Simulation summary

Cs2I5Li3(31-1) [C2/m, no. 12], top layer Li, then Cs; r2SCAN+rVV10; specific surface energy: 0.17 J/m^2
NiP2Zr2(10-14) [P63/mmc, no. 194], top layer P, then Zr; r2SCAN; outward relaxation of surface P atoms relative to the slab center: -0.09 Å
Pt3V(111) [Pm-3m, no. 221], top layer Pt3V, then Pt3V; r2SCAN; E_vac − EF: 5.14 eV
Ta2Pt3Se8 [Pbam], interstitial Se, in the growth that favours it most; r2SCAN with HSE06 band edges (remark: further charges may be stable); E_form at the VBM (q = 0): 1.61 eV; E_form at the VBM (q = -1): 3.20 eV; E_form at the VBM (q = -2): 4.61 eV
Y4Mg3Ru2 [P2/m], (10-1) surface, ending in Mg over YMg and, on the other side, ending in YMg over Y; r2SCAN; avg. surface energy γs: 0.81 J/m^2; average tensile surface stress (τ11 + τ22)/2: 0.0 N/m
aragonite CCaO3, Y at the Ca position; HSE06; transition level ε(1+/1−) measured from the VBM: 4.40 eV; transition level ε(1+/1−) measured down from the CBM: 1.82 eV
LaPO4 [P6222], (10-10) surface, ending in 2 O over 2 O and La2P2 and, on the other side, ending in 2 O over LaP; r2SCAN; avg. surface energy γs: 0.57 J/m^2; filled surface-state level above Ev: 0.34 eV; unoccupied surface-state position below the conduction band edge: 0.40 eV; average tensile surface stress (τ11 + τ22)/2: 1.1 N/m
NbP2(20-1) [C2/m, no. 12], top layer P, then P and Nb; r2SCAN; mean in-plane tensile surface stress: 0.4 N/m
C6H4CsNO3 [P21/c, no. 14], H vacancy defect, defect on 4e at 0.43, 0.12, 0.7, at the chemical potentials of the phases the host would decompose to; r2SCAN+rVV10 with HSE06 band edges; defect formation energy at mid-gap: 2.35 eV
Cu2CdSiSeS3 [Cm], Pr on Cd's site; HSE06 (remark: 4f levels left out); transition level ε(1+/0) measured from the VBM: 2.06 eV; transition level ε(1+/0) measured down from the CBM: 0.03 eV
GaV2O5 [C2/c], (001) surface, ending in half a plane of V over O; r2SCAN+U; specific surface energy: 0.96 J/m^2
baddeleyite-type NNbO, N-on-O antisite; r2SCAN with HSE06 band edges; transition level ε(0/1−) measured from the VBM: 0.85 eV; transition level ε(0/1−) measured down from the CBM: 1.92 eV